DFT results

Calculations on a Dy-for-Cu substitution in CuZn2AlS4 [I-42m, no. 121] with r2SCAN with HSE06 band edges (remark: further charges may be stable) yield a zero phonon line (hole capture at charge 0) of 2.19 eV, a relaxation energy (hole capture at charge 0) of 0.92 eV, a mean phonon energy (hole capture at charge 0) of 26 meV, a classical barrier to nonradiative capture (hole capture at charge 0) of 0.44 eV, an emission peak if radiative (hole capture at charge 0) of 1.27 eV and an emission width at 300 K (hole capture at charge 0) of 0.53 eV.